An O atom (bonded to 2 In and 2 Zn; 3.39 Å from the defect) at an O vacancy (charge 0; the missing O was bonded to 1 In, 1 Ga and 1 Zn; nearest metals Ga at 1.4 Å, Zn at 1.8 Å, In at 2.2 Å, Zn at 3.0 Å and In at 3.5 Å) in low-density a-InGaZnO<sub>4</sub> (ρ = 5.24 g/cm³) was studied in r2SCAN (remark: such values missed their lab check; a learned potential made the glass; the sign means little, as η is near 1), where its nuclear quadrupole coupling constant C_Q of ¹⁷O equals -3.24 MHz and its electric field gradient asymmetry parameter equals 0.97.
An O atom (bonded to 2 In and 1 Ga at 1.88 to 2.20 Å) in amorphous In-Ga-Zn oxide (In:Ga:Zn = 2:1:1) (defect-free, quenched sample 2) was studied in r2SCAN with semicore states (remark: such values missed their lab check; a learned potential made the glass), where its nuclear quadrupole coupling constant C_Q of ¹⁷O equals 5.35 MHz.